Calculations on orthorhombic LaTaO4 with r2SCAN yield a powder d of 3.12 pm/V, a largest d with pump and harmonic polarised alike of 5.39 pm/V and a Miller ratio of 0.062 pm/V.
Calculations on LaCuO3 (Ama2) with r2SCAN yield a powder d of 52.1 pm/V, a largest d with pump and harmonic polarised alike of 87.4 pm/V and a Miller ratio of 0.378 pm/V.
With r2SCAN, we obtain for Al2SbAs (I-42d) a powder d of 33.9 pm/V, a largest d with pump and harmonic polarised alike of 46.4 pm/V and a Miller ratio of 0.058 pm/V.
Calculations on Y2AgAuS4 (P-6m2) with r2SCAN yield a powder d of 0.28 pm/V, a largest d with pump and harmonic polarised alike of 0.41 pm/V and a Miller ratio of 0.003 pm/V.